First-principles data

Ir(C2H4)2Cp adsorbed on Ir(211) precovered with 1.6 (Cp) per nm², 1.82 nm² cell; rev-vdW-DF2; adsorbate net charge from Bader charge analysis: -0.39 e; work-function difference between the surface with and without the adsorbate: -0.25 eV; highest-frequency harmonic mode of the adsorbate: 3142 cm-1
HCHO adsorbed on the Rh(111) surface precovered with 9.9 × 10^14 CO/cm², slab cell with a surface area of 1.01 nm²; rev-vdW-DF2; adsorbate net charge from Bader charge analysis: 0.10 e; work-function difference between the surface with and without the adsorbate: -0.75 eV; highest-frequency harmonic mode of the adsorbate: 3021 cm-1